r²SCAN gives ZrInGa2 (P4/mmm) a density of states at the Fermi energy of 0.40 per eV per atom.